Calculated properties

vdW-DF-cx run on TaNbC2 (P4/mmm), Cr substituting for Nb, 1 in 8 finished: near-Fermi-level density of states (DOS, window half-width ≈ 0.4 eV) = 0.371 states/eV per atom, spin polarization around the Fermi energy = 8.05 %, total spin moment per cell = 1.567 μ_B, maximum local spin moment = 1.822 μ_B
PET-OMat-S (machine-learned potential) run on NiPtFe (P3m1) finished: incompressibility = 194 GPa
PBE run on VO2, (100) slab, roughly 9 Å in thickness, outermost O sites occupied by Se finished: near-Fermi-level density of states (DOS, window half-width ≈ 0.2 eV) = 0.467 states/eV per atom, spin polarization around the Fermi energy = 72.17 %, maximum local spin moment = 1.069 μ_B
LDA run on NaNCO (R3m), (11-20) surface, thickness t = 8.6 Å finished: CBM depth below vacuum = 1.88 eV